Calculated properties

1. WNb2HfC4 [No. 8]: vdW-DF2 average DOS within approximately ±0.4 eV of the Fermi level 0.378 states/eV per atom
2. Pt2TiScCa [No. 119], niobium dopant on a scandium site, 1 out of 5: HISS average DOS within approximately ±0.4 eV of the Fermi level 0.511 states/eV per atom
3. InBi4Se7 [P-3m1], neutral Se vacancy (site 3 of 4), 36-atom cell: vdW-DF3-opt2 average DOS within approximately ±0.4 eV of the Fermi level 0.292 states/eV per atom
4. VTe5, sheet: HSE06 average DOS within approximately ±0.4 eV of the Fermi level 0.237 states/eV per atom, spin polarization ratio near the Fermi energy 53.55 %, maximum spin magnetic moment on a single atom 1.818 Bohr magnetons
5. Ga2Rh18La3Si10 [No. 5], intermediate pair: SOGGA average DOS within approximately ±0.4 eV of the Fermi level 0.391 states/eV per atom
6. ZnIrMg4 [No. 87], gold dopant on an iridium site, 1 out of 10: optB88-vdW average DOS within approximately ±0.4 eV of the Fermi level 0.407 states/eV per atom
7. Ti5ZrC6 [No. 164]: LDA average DOS within approximately ±0.4 eV of the Fermi level 0.169 states/eV per atom
8. Au5Cr [No. 65]: PBEsol (remark: doubtful: it relaxed to a cell whose proportions differ from the given one's by over 8%) average DOS within approximately ±0.4 eV of the Fermi level 0.421 states/eV per atom, maximum spin magnetic moment on a single atom 3.649 Bohr magnetons
9. Zr6N [No. 12], carbon dopant on a nitrogen site, 1 out of 4: HISS average DOS within approximately ±0.4 eV of the Fermi level 0.497 states/eV per atom
10. Al2Pt7Ca3 [No. 12], neutral calcium vacancy (16-fold site), supercell of 36 atoms: OFR2 (remark: doubtful: a label or description may not fit the structure that was computed) average DOS within approximately ±0.4 eV of the Fermi level 0.448 states/eV per atom
11. BiSnSrBaO6 [No. 216]: TPSS average DOS within approximately ±0.4 eV of the Fermi level 0.109 states/eV per atom
12. NbTi4CN4 [No. 166]: r2SCAN average DOS within approximately ±0.4 eV of the Fermi level 0.370 states/eV per atom
13. D022 VAl3 [I4/mmm]: WC (remark: doubtful: the average over energy may be far from the value at the Fermi level itself, and can even change the other way) average DOS within approximately ±0.4 eV of the Fermi level 0.296 states/eV per atom
14. SnCu5As [No. 123], neutral copper vacancy (11-fold site), supercell of 28 atoms: TM average DOS within approximately ±0.4 eV of the Fermi level 0.310 states/eV per atom
15. In2Ag3Au8 [No. 65]: SG4 average DOS within approximately ±0.4 eV of the Fermi level 0.310 states/eV per atom
16. GaNiRu2Sc4 [No. 166], yttrium dopant on a scandium site (next to 3 Ga, 1 Ni, 4 Ru and 6 Sc), 1 out of 16: HSE06 average DOS within approximately ±0.4 eV of the Fermi level 0.379 states/eV per atom
17. AuRu2Ti3 [No. 123]: optB88-vdW average DOS within approximately ±0.4 eV of the Fermi level 0.798 states/eV per atom
18. Sn4Ir3RhBa2 [No. 115], neutral rhodium-on-tin antisite (site 1 of 3), supercell of 30 atoms: r2SCAN average DOS within approximately ±0.4 eV of the Fermi level 0.619 states/eV per atom
19. Si3C [No. 2], phosphorus dopant on a silicon site (site 5 of 6), 1 out of 24: PBEsol average DOS within approximately ±0.4 eV of the Fermi level 0.173 states/eV per atom
20. Ti3AlC [Pm-3m], Ge substituting for Ti, 1 in 24: HSE06 average DOS within approximately ±0.4 eV of the Fermi level 0.463 states/eV per atom
21. Cu4Sc2YMg [No. 166], neutral scandium vacancy, supercell of 32 atoms: PBEsol average DOS within approximately ±0.4 eV of the Fermi level 0.703 states/eV per atom
22. Rh2MgSi [No. 123], neutral rhodium-on-silicon antisite, supercell of 32 atoms: r2SCAN average DOS within approximately ±0.4 eV of the Fermi level 0.375 states/eV per atom
23. Ca2CoSn8 [P4/mmm], neutral Sn vacancy (site 2 of 3), 33-atom cell: PBEsol average DOS within approximately ±0.4 eV of the Fermi level 0.504 states/eV per atom
24. Mo4Ta2C5 [No. 1]: SOGGA average DOS within approximately ±0.4 eV of the Fermi level 0.446 states/eV per atom
25. MnZnAsO [No. 129], neutral arsenic-on-manganese antisite, supercell of 32 atoms: r2SCAN+rVV10 average DOS within approximately ±0.4 eV of the Fermi level 0.278 states/eV per atom, spin polarization ratio near the Fermi energy 16.51 %, net μ_spin per cell 5.398 Bohr magnetons, maximum spin magnetic moment on a single atom 4.134 Bohr magnetons
26. ZnIr7 [No. 225]: r2SCAN-L (remark: doubtful) average DOS within approximately ±0.4 eV of the Fermi level 0.814 states/eV per atom
27. Ni8Pt4Fe3Mn [No. 25]: WC average DOS within approximately ±0.4 eV of the Fermi level 0.839 states/eV per atom, spin polarization ratio near the Fermi energy -39.64 %, maximum spin magnetic moment on a single atom 3.294 Bohr magnetons
28. Ga2Mo3TiC2 [No. 156], manganese dopant on a molybdenum site (site 2 of 3), 1 out of 12: HISS average DOS within approximately ±0.4 eV of the Fermi level 0.285 states/eV per atom, spin polarization ratio near the Fermi energy -11.00 %, net μ_spin per cell 3.505 Bohr magnetons, maximum spin magnetic moment on a single atom 3.833 Bohr magnetons
29. SnW3V2 [No. 65]: PBEsol average DOS within approximately ±0.4 eV of the Fermi level 0.675 states/eV per atom, ΔE_mix vs. Cmmm V5Sn and Cmmm W5Sn 42.66 meV/atom
30. Ta2ReS5Se [Cm], neutral Ta vacancy, 36-atom cell: optB88-vdW average DOS within approximately ±0.4 eV of the Fermi level 0.460 states/eV per atom
31. VAuAg2S4 [No. 121], neutral gold vacancy, supercell of 32 atoms: PBEsol average DOS within approximately ±0.4 eV of the Fermi level 0.334 states/eV per atom
32. Mo3Sb7 [Im-3m]: TPSS average DOS within approximately ±0.4 eV of the Fermi level 0.834 states/eV per atom